DFT results

- RbGaBr<sub>4</sub> in No. 88: HSE06 computed bandgap energy 4.5 eV
- Hg3S2Cl2 in F222: DD-r2SCANH with spin-orbit coupling computed bandgap energy 4.1 eV; vs lab value: Hg3S2Cl2 (β): band gap = 2.56 eV